Simulation summary

Sc8C2Bi3Pb [Amm2]; DFT (r2SCAN); average volume per atom: 21.8 Å^3/atom